Calculated properties

We ran r²SCAN on a (111) thin film of Pt3Co (about 11 Å thick, with Ti for the outermost Co) and found that its work function is 5.34 eV.
When CuPtNb (P-6m2) is calculated with PBEsol (remark: without LO-TO splitting), the highest zone-center phonon frequency is 251 cm⁻¹.
When the (001) surface of PdNiSn (P21/m) (12.4 Å film) is calculated with r²SCAN, the density of states within about 0.2 eV of the Fermi level is 0.392 states/eV per atom.
We ran HSE06 on HgZn5S6 (P3m1) and found that its calculated widest gap near the Fermi level is 2.001 eV and its calculated gap between filled and empty levels is 2.001 eV.
When substitutional Sn on the Ga site in GaPtRh2Sc4 (R-3m) (1 in 4) is calculated with r2SCAN+SOC (remark: doubtful: it includes the strain energy of another functional's geometry), the substitution energy is 0.39 eV.
We ran PBEsol on BiSn2Au3 (P2_1/m) and found that its shortest distance between two atoms is 2.787 Å.
When Bi2IrLiO6 (R3) is calculated with r²SCAN, the density of states within about 0.4 eV of the Fermi level is 0.446 states/eV per atom.
When substitutional Zn on the Mg site in chalcopyrite MgGeAs2 (1 in 8) is calculated with r²SCAN, the lattice constant a is 5.922 Å, the lattice constant c is 11.13 Å, the mean distance from the doped site to its 4 nearest neighbours is 2.515 Å and the change in volume per atom is -1.039 %.
We ran r²SCAN on AgFr5Sb2 (R-3m) and found that its lattice constant a is 6.631 Å and its lattice constant c is 30.86 Å.
When the neutral Se vacancy in ScYCSe (P6_3mc) (32-atom cell) is calculated with HSE06, the density of states within about 0.4 eV of the Fermi level is 0.193 states/eV per atom.
When a neutral Sr interstitial in Sr6AuN (C2/m) (32-atom cell, from the pure elements) is calculated with r2SCAN+rVV10+SOC (remark: doubtful: it includes the strain energy of another functional's geometry), the formation energy is 1.55 eV.
When Al4PAsSb2 (Amm2) is calculated with OFR2, the volume is 25.1 Å³ per atom.
When substitutional Fe on the Cr site in Cr2WTa (Fm-3m) (1 in 16) is calculated with PBEsol, the substitution energy is -0.03 eV.
When HfCu2Rb2Te4(010) (C2/m) (8.3 Å film) is calculated with PBEsol, the surface energy is 0.32 J/m².
When Al3Co(11-20) (P-3m1) (8.4 Å film) is calculated with HSE06, the net magnetic moment is 0.33 μB per atom.
When Cd3Mg2SSe4 (R3m) is calculated with PET-MAD-S 1.6 (machine-learned potential) (remark: without LO-TO splitting), the highest zone-center phonon frequency is 337 cm⁻¹.